{"compound": "cubic scandium carbide Sc4C3", "space_group": "I-43d", "method": "DFT-HSE06", "calculated widest band gap in the vicinity of the Fermi level [eV]": 1.046, "calculated HOMO-LUMO gap [eV]": 1.046}
{"compound": "monoclinic InMoO4F", "space_group": "C2/m", "system": "tantalum replacing molybdenum, 1 out of 4", "method": "DFT-r2SCAN", "calculated widest band gap in the vicinity of the Fermi level [eV]": 4.080, "calculated HOMO-LUMO gap [eV]": 0.141}
{"compound": "BaTiO3", "space_group": "Amm2", "method": "PBEsol+SOC", "calculated widest band gap in the vicinity of the Fermi level [eV]": 2.079, "calculated HOMO-LUMO gap [eV]": 2.079, "observed": "BaTiO3 (P4mm): band gap = 3.3 eV (n-type)"}
{"compound": "monoclinic strontium silver oxide SrAgO2", "space_group": "C2/m", "method": "DFT-r2SCAN", "calculated widest band gap in the vicinity of the Fermi level [eV]": 0.821, "calculated HOMO-LUMO gap [eV]": 0.821}
{"compound": "monoclinic Ca2MnSbO6", "space_group": "C2/m", "system": "neutral manganese-on-calcium antisite, periodic cell with 40 atoms", "method": "DFT-HSE06", "remark": "not the ground state", "calculated widest band gap in the vicinity of the Fermi level [eV]": 2.551, "calculated HOMO-LUMO gap [eV]": 2.551, "net μ_spin per cell [Bohr magnetons]": 21, "largest local spin magnetic moment μ_spin [Bohr magnetons]": 4.422}
{"compound": "rhombohedral CsBiSTe", "space_group": "R3m", "system": "neutral vacant tellurium site, periodic cell with 28 atoms", "method": "DFT-HSE06", "calculated widest band gap in the vicinity of the Fermi level [eV]": 1.702, "calculated HOMO-LUMO gap [eV]": 1.702}
{"compound": "monoclinic indium gallium aluminum phosphide In2Ga3AlP6", "space_group": "Pm", "system": "lead replacing gallium (site 2 of 3), 1 out of 6", "method": "DD-r2SCANH", "remark": "doubtful", "calculated widest band gap in the vicinity of the Fermi level [eV]": 0.576, "net μ_spin per cell [Bohr magnetons]": 0.001, "largest local spin magnetic moment μ_spin [Bohr magnetons]": 0.000}
{"compound": "cubic aluminium arsenide", "method": "DD-RSH-CAM", "calculated widest band gap in the vicinity of the Fermi level [eV]": 2.267, "calculated HOMO-LUMO gap [eV]": 2.267, "observed": "band gap = 2.16 eV (298 K)"}
{"compound": "corundum-type diindium trioxide", "space_group": "R-3c", "system": "phosphorus replacing indium, 1 out of 16", "method": "DFT-PBEsol", "calculated widest band gap in the vicinity of the Fermi level [eV]": 0.701, "calculated HOMO-LUMO gap [eV]": 0.555, "observed": "undoped In2O3 (corundum type, R-3c): band gap = 3.0 eV (approximate)"}
{"compound": "trigonal titanium tin sulfide TiSnS4", "space_group": "P-3m1", "system": "aluminum replacing titanium, Al doping level: 12.5%", "method": "HSE06+D3(BJ)", "calculated widest band gap in the vicinity of the Fermi level [eV]": 0.601, "calculated HOMO-LUMO gap [eV]": 0.000}
{"compound": "monoclinic ordered K1.5Na0.5ZnSn", "space_group": "Pm", "system": "neutral vacant potassium site (site 2 of 3), periodic cell with 32 atoms", "method": "r2SCAN+rVV10", "remark": "doubtful: the moment doesn't fit the electron count, so bands are partly filled on this k-mesh", "calculated widest band gap in the vicinity of the Fermi level [eV]": 0.232, "calculated HOMO-LUMO gap [eV]": 0.000}
{"compound": "tetragonal K5AuO2Te", "space_group": "P4/mmm", "method": "PBE0", "calculated widest band gap in the vicinity of the Fermi level [eV]": 3.162, "calculated HOMO-LUMO gap [eV]": 3.162}